[r2SCAN+U shifted to the HSE06 gap] K2ZnCoF6 (space group Fm-3m): direct optical absorption onset E_onset at 10 μm⁻¹ = 7.41 eV, direct absorption coefficient at 589 nm = 0.00 per μm, ideal solar cell efficiency for a 0.5 μm thick absorber with direct absorption only = 0.0 %
[r2SCAN+rVV10] LiAg2Cl6 (lithium silver chloride) (space group P21/c): product of resistivity and electron mean free path along the least favourable axis = 175 ×10⁻¹⁶ Ω m²